First-principles data

Formula & Space group & Case & Method & Result \\
\hline
Pbca ZnAs(001) with a R-3 ZnSnF6(01-12) overlayer & - & - & r²SCAN+rVV10 with HSE06 band edges & valence offset (film less substrate) -5.79 eV; conduction offset (film less substrate) -0.38 eV \\
TbRh4B4 & P42/nmc & - & r2SCAN & width of hyperbolic range 0.00 eV \\
Fe2RhPt3 & Cmmm & - & r²SCAN + spin-orbit coupling & orbital moments (spins along c, Fe) 0.074 μB; orbital moments (spins along c, Rh) 0.057 μB; orbital moments (spins along b, Fe) 0.070 μB; orbital moments (spins along b, Rh) 0.043 μB \\
low-temperature libethenite (copper hydroxyphosphate) & - & at 300 K & r2SCAN & lattice thermal conductivity (a) 1.3 W/(m K); lattice thermal conductivity (b) 0.95 W/(m K) \\